Task: estimate the optB86b-vdW on r2SCAN geometries result for vacancy-mediated Fe diffusion in zirconium carbide (space group #225) (on the Zr sublattice, in a pair with one Zr vacancy) (remark: the same calculation in r2SCAN missed its lab check; a lower path may be missing).
Answer: Q at fixed vacancy concentration 2.38 eV

Task: estimate the ωB97X-D3(BJ) result for the transition state of the gas-phase abstraction Sc(Me-amd)Cp2 + OH → Sc(CH3NC(CH2)NCH3)Cp2 + H2O (doublet path; Me-amd: N,N'-dimethylacetamidinate).
Answer: imag. freq. (abs. value) 979 1/cm, bond length d_C–O of the additional bond between the two reacting species 2.53 angstrom, C-O Mayer bond order (extra bond between the reactants) 0.12, net charge of the first reactant fragment from Hirshfeld population analysis 0.08 e and total spin population on the atoms of the first reactant 0.35